- LaCoAl4Si2 (P4/mmm): DFT (r2SCAN) elastic shear modulus 69.9 GPa, Young's modulus of elasticity 172 GPa, Poisson ratio 0.23, volumetric mass density 4.33 g/cm³, bulk modulus of elasticity 105 GPa, A$_{U}$ 0.04
- ilmenite-type LiNbO3 (R-3): DFT (r2SCAN) elastic shear modulus 40.7 GPa, Young's modulus of elasticity 106 GPa, Poisson ratio 0.30, volumetric mass density 4.41 g/cm³, bulk modulus of elasticity 83.4 GPa, A$_{U}$ 2.8; vs lab value: LiNbO3 (R3c): Young's modulus = 170 GPa, Poisson's ratio = 0.25; LiNbO3 (trigonal, R3c): shear modulus = 66.86 GPa (single crystal, 298 K, Hill average of single-crystal constants, adiabatic, ultrasonic pulse), density = 4.64 g/cm³ (X-ray density), bulk modulus = 117.38 GPa (single crystal, 298 K, Hill average of single-crystal constants, adiabatic, ultrasonic pulse)
- tetragonal LiLaBi$_{2}$ (P4/nmm): r²SCAN+rVV10 elastic shear modulus 26.1 GPa, Young's modulus of elasticity 65.8 GPa, Poisson ratio 0.26, volumetric mass density 8.29 g/cm³, bulk modulus of elasticity 40.2 GPa, A$_{U}$ 2.0
- tetragonal Sc$_{3}$ZrCu$_{2}$ (P4/mmm): DFT (r2SCAN) elastic shear modulus 42.2 GPa, Young's modulus of elasticity 108 GPa, Poisson ratio 0.28, volumetric mass density 5.08 g/cm³, bulk modulus of elasticity 83.1 GPa, A$_{U}$ 0.12